crystal	system	functional	remark	defect level (+1/0) above EV of a-InGaZn4O7 [eV]
interstitial O near the interface of amorphous Al2O3 on amorphous InGaZn4O7	0.1 Å into the amorphous Al2O3 from interface 1, bonded to 2 O at charge +2, bonded to 2 Al + 3 Zn at charge -2	HISS	one site in one model; a metastable level in HSE06; the glass itself may hold the carrier; not converged with the cell's size; its depth differs with its charge; the same calculation in HSE06 missed its lab check	0.98